Ga2SiO5 in C2/m
functional: hybrid DFT (HSE06)
formation energy: -2.25 eV per atom

TiNi2Ge in P6_3/mmc
functional: DFT (r2SCAN)
volume: 12.9 Å³ per atom

CaSb2O4 in P4_2/mbc
functional: DFT (r2SCAN)
volume: 18.7 Å³ per atom

Zn2AlSbSe2 in C222
functional: DFT (r2SCAN)
binding energy of a hydrogen-like donor: 16.7 meV
orbital radius of a hydrogen-like donor: 39.1 Å
static permittivity that screens a point charge: 11.0

Mg6Sb2Te3 in Imm2, (100) surface
functional: r2SCAN+rVV10
surface energy: 0.43 J/m²

InMgSc6 in Fm-3m
functional: DFT (r2SCAN)
volume: 23.7 Å³ per atom

Hg2AgBa2CsTe2Se2F2 in Cm
functional: r2SCAN with spin-orbit coupling
spin splitting at the conduction edge in r2SCAN: 5 meV
linear coefficient of the conduction edge's spin splitting in r2SCAN: 0.12 eV Å
share of Rashba's pattern in the conduction edge's spins in r2SCAN: 48 %
share of the conduction edge's spins on one axis in r2SCAN: 88 %
overall share of the conduction edge's spins on one axis in r2SCAN: 86 %
valley splitting of the valence edge in r2SCAN: 0.000 meV

Cu2Ta2Hf2Ge2Si4SeS in P4/nmm
functional: DFT (r2SCAN)
shear modulus: 79 GPa
Young's modulus: 191 GPa